optB88-vdW on rev-vdW-DF2 geometries gives an ordered monolayer of the amine C12H27N (R-NH2 → RNH2*, R = dodecyl) on clean TiC(100) surface (3.57 molecules per nm², 1 per cell) (remark: this kind of calculation missed its lab check; such changes were mostly too negative; noisy by about 0.05 eV) a work-function modification Δϕ due to the coating of -2.00 eV.

BEEF-vdW on rev-vdW-DF2 geometries predicts that an ordered monolayer of the phosphonic acid C12H24F3O3P (R-PO(OH)2 → RPO3H* + H*, R = 12,12,12-trifluorododecyl, H* on a surface anion) on bare AlN(10-10) (3.24 molecules per nm², 1 per cell) (remark: this kind of calculation missed its lab check; such changes were mostly too negative; protons moved, so the layer isn't quite the equation's product) has a surface-dipole contribution to the work function change on coating (vacuum-level step, no band bending) of 1.71 eV.

rev-vdW-DF2 gives an ordered monolayer of the carboxylic acid C12H24O3 (R-COOH → RCOO* + ½ H2, R = 11-hydroxyundecyl) on bare Al(111) substrate (3.63 molecules per nm², 1 per cell) (remark: this kind of calculation missed its lab check; such changes were mostly too negative; a thicker slab binds a little more weakly) a work-function modification Δϕ due to the coating of -1.25 eV.

optB88-vdW on rev-vdW-DF2 geometries predicts that an ordered monolayer of the alkene C20H40 (C-H* + R-CH=CH2 → C-CH2CH2R*, R = octadecyl) on H-terminated (111) face of diamond, one H on every top C atom (3.65 molecules per nm², 1 per cell) (remark: this kind of calculation missed its lab check; such changes were mostly too negative) has a surface-dipole contribution to the work function change on coating (vacuum-level step, no band bending) of -0.37 eV.

BEEF-vdW on rev-vdW-DF2 geometries predicts that an ordered monolayer of the carboxylic acid C7HF5O2 (R-COOH → RCOO* + ½ H2, R = pentafluorophenyl) on bare NiAl(110) (4.33 molecules per nm², 2 per cell) (remark: this kind of calculation missed its lab check; such changes were mostly too negative) has a work-function modification Δϕ due to the coating of -0.03 eV.

optB88-vdW on rev-vdW-DF2 geometries gives an ordered monolayer of the sulfonic acid C6H6O3S (R-SO3H → RSO3* + H*, R = phenyl, H* on a surface anion) on bare rutile SnO2(110) (4.66 molecules per nm², 2 per cell) (remark: this kind of calculation missed its lab check; sensitive to the slab's thickness; such changes were mostly too negative; not every molecule is bonded to the surface) a surface-dipole contribution to the work function change on coating (vacuum-level step, no band bending) of -2.01 eV.

r2SCAN+rVV10 on rev-vdW-DF2 geometries gives an ordered monolayer of the sulfonic acid C6H6O3S (R-SO3H → RSO3* + ½ H2, R = phenyl) on bare Ag(111) substrate (3.97 molecules per nm², 2 per cell) (remark: this kind of calculation missed its lab check; such changes were mostly too negative) a work-function modification Δϕ due to the coating of -1.08 eV.

r2SCAN+rVV10 on rev-vdW-DF2 geometries gives an ordered monolayer of the carboxylic acid C12H25NO2 (R-COOH → RCOO* + H*, R = 11-aminoundecyl, H* on a surface anion) on bare rutile TiO2(110) (5.23 molecules per nm², 2 per cell) (remark: this kind of calculation missed its lab check; sensitive to the slab's thickness; such changes were mostly too negative; not every molecule is bonded to the surface; protons moved, so the layer isn't quite the equation's product) a surface-dipole contribution to the work function change on coating (vacuum-level step, no band bending) of -2.20 eV.

rev-vdW-DF2 predicts that an ordered monolayer of the carboxylic acid C5H10O2 (R-COOH → RCOO* + ½ H2, R = butyl) on clean RuAl(110) surface (5.32 molecules per nm², 2 per cell) (remark: this kind of calculation missed its lab check; r2SCAN+rVV10's magnetism here may be an artefact; such changes were mostly too negative) has a work-function modification Δϕ due to the coating of -1.60 eV.

BEEF-vdW on rev-vdW-DF2 geometries gives an ordered monolayer of the alkyne C14H26 (R-C≡CH → RCC* + ½ H2, R = dodecyl) on bare Ta(110) substrate (4.35 molecules per nm², 1 per cell) (remark: this kind of calculation missed its lab check; such changes were mostly too negative) a work-function modification Δϕ due to the coating of -0.85 eV.

BEEF-vdW on rev-vdW-DF2 geometries gives an ordered monolayer of the phosphonic acid C11H26NO3P (R-PO(OH)2 → RPO3H* + ½ H2, R = 11-aminoundecyl) on bare Mo(110) substrate (3.58 molecules per nm², 1 per cell) (remark: this kind of calculation missed its lab check; such changes were mostly too negative) a work-function modification Δϕ due to the coating of -1.76 eV.

optB88-vdW on rev-vdW-DF2 geometries predicts that an ordered monolayer of the phosphonic acid C6H2F5O3P (R-PO(OH)2 → RPO3H* + H*, R = pentafluorophenyl, H* on a surface anion) on bare monoclinic HfO2(001) substrate (2.53 molecules per nm², 2 per cell) (remark: this kind of calculation missed its lab check; such changes were mostly too negative; the surface may rebuild to a lower form; protons moved, so the layer isn't quite the equation's product; includes a rearrangement of the surface) has a surface-dipole contribution to the work function change on coating (vacuum-level step, no band bending) of -1.03 eV.

BEEF-vdW on rev-vdW-DF2 geometries predicts that an ordered monolayer of the carboxylic acid C3H6O2 (R-COOH → RCOO* + ½ H2, R = ethyl) on bare Pt(111) substrate (4.28 molecules per nm², 2 per cell) (remark: this kind of calculation missed its lab check; such changes were mostly too negative) has a work-function modification Δϕ due to the coating of -1.84 eV.

rev-vdW-DF2 predicts that an ordered monolayer of the aminosilane C10H17NSi (O-H* + R-SiMe2(NMe2) → O-SiMe2R* + HNMe2, R = phenyl) on hydroxylated wurtzite ZnO(0001), with 5.6 bridging OH per nm² (2.77 molecules per nm², 2 per cell) (remark: this kind of calculation missed its lab check; the polar slab has an unscreened field; such changes were mostly too negative; includes a rearrangement of the surface) has a surface-dipole contribution to the work function change on coating (vacuum-level step, no band bending) of 1.18 eV.

optB88-vdW on rev-vdW-DF2 geometries gives an ordered monolayer of the amine C8H19N (R-NH2 → RNH2*, R = octyl) on bare hex-La2O3(0001) (4.99 molecules per nm², 2 per cell) (remark: this kind of calculation missed its lab check; such changes were mostly too negative) a surface-dipole contribution to the work function change on coating (vacuum-level step, no band bending) of -1.42 eV.

r2SCAN+rVV10 on rev-vdW-DF2 geometries predicts that an ordered monolayer of the phosphonic acid C12H27O3P (R-PO(OH)2 → RPO3H* + H*, R = dodecyl, H* on a surface anion) on clean β-Ga2O3 (010) surface (4.37 molecules per nm², 3 per cell) (remark: this kind of calculation missed its lab check; such changes were mostly too negative; protons moved, so the layer isn't quite the equation's product) has a surface-dipole contribution to the work function change on coating (vacuum-level step, no band bending) of -0.86 eV.

r2SCAN+rVV10 on rev-vdW-DF2 geometries predicts that an ordered monolayer of the alkyne C10H18 (R-C≡CH → RCC* + ½ H2, R = octyl) on bare Rh(111) (5.36 molecules per nm², 1 per cell) (remark: this kind of calculation missed its lab check; such changes were mostly too negative) has a work-function modification Δϕ due to the coating of -1.51 eV.

optB88-vdW on rev-vdW-DF2 geometries predicts that an ordered monolayer of the thiol C4H10S (R-SH → RS* + H*, R = butyl, H* on a surface anion) on clean MgO(100) surface (4.55 molecules per nm², 2 per cell) (remark: this kind of calculation missed its lab check; such changes were mostly too negative; protons moved, so the layer isn't quite the equation's product) has a surface-dipole contribution to the work function change on coating (vacuum-level step, no band bending) of 0.65 eV.

optB88-vdW on rev-vdW-DF2 geometries predicts that an ordered monolayer of the amine C8H19N (R-NH2 → RNH2*, R = octyl) on bare WC(0001), ending in W (4.55 molecules per nm², 1 per cell) (remark: this kind of calculation missed its lab check; such changes were mostly too negative; noisy by about 0.05 eV) has a work-function modification Δϕ due to the coating of -2.80 eV.

r2SCAN+rVV10 on rev-vdW-DF2 geometries predicts that an ordered monolayer of the thiol C12H26S (R-SH → RS* + ½ H2, R = dodecyl) on bare Ti(0001) substrate (5.39 molecules per nm², 2 per cell) (remark: this kind of calculation missed its lab check; r2SCAN+rVV10's magnetism here may be an artefact; such changes were mostly too negative; without spin, though the layer may be magnetic) has a work-function modification Δϕ due to the coating of -2.38 eV.

BEEF-vdW on rev-vdW-DF2 geometries gives an ordered monolayer of C6H6O (R-OH → RO* + ½ H2, R = phenyl) on bare TiN(100) (3.2 molecules per nm², 2 per cell) (remark: this kind of calculation missed its lab check; such changes were mostly too negative; a ring has leant over, and binds through its carbons) a work-function modification Δϕ due to the coating of 1.01 eV.

BEEF-vdW on rev-vdW-DF2 geometries gives an ordered monolayer of the phosphonic acid C6H2F5O3P (R-PO(OH)2 → RPO3H* + ½ H2, R = pentafluorophenyl) on bare Cu(100) (3.94 molecules per nm², 2 per cell) (remark: this kind of calculation missed its lab check; such changes were mostly too negative) a work-function modification Δϕ due to the coating of 0.14 eV.

optB88-vdW on rev-vdW-DF2 geometries gives an ordered monolayer of the alcohol C8H18O (R-OH → RO* + H*, R = octyl, H* on a surface anion) on bare rutile GeO2(110) (2.8 molecules per nm², 1 per cell) (remark: this kind of calculation missed its lab check; sensitive to the slab's thickness; such changes were mostly too negative) a surface-dipole contribution to the work function change on coating (vacuum-level step, no band bending) of -1.65 eV.

rev-vdW-DF2 predicts that an ordered monolayer of the phosphonic acid C12H27O3P (R-PO(OH)2 → RPO3H* + ½ H2, R = dodecyl) on bare CoSi2(111), ending in a Si-Co-Si trilayer (3.28 molecules per nm², 2 per cell) (remark: this kind of calculation missed its lab check; such changes were mostly too negative) has a work-function modification Δϕ due to the coating of -1.14 eV.